Q: What does RPBE give for MeSH adsorbed on bare Ru(0001) (coverage 0.99 per nm², intact) (remark: at best metastable, as a reacted form is lower in r2SCAN+rVV10)?
A: The minimum S-Ru distance between adsorbate S and surface Ru is 2.35 angstrom.